{"formula": "CoNiCuAl", "sg": "P4mm, No. 99", "xc": "DFT-PBEsol", "density of states within about 0.2 eV of the Fermi energy [states/eV per atom]": 0.893, "average Fermi velocity [10⁵ m/s]": 2.430, "spin polarization near the Fermi level [%]": -53.95, "largest local spin magnetic moment μ_spin [μ_B]": 1.452}
{"formula": "CsCeO2", "sg": "P4/mmm, No. 123", "xc": "DFT-PBE", "remark": "doubtful", "density of states within about 0.2 eV of the Fermi energy [states/eV per atom]": 0.869, "spin polarization near the Fermi level [%]": 82.48}